Calculated properties

Cd₄SSe₃ (Pmn2₁) | Hartree-Fock | lowest optical phonon at the zone centre (negative if imaginary) 43.68 cm⁻¹
InMg₈ (I4/mmm) | PBEsol | theoretical band gap 0.0 eV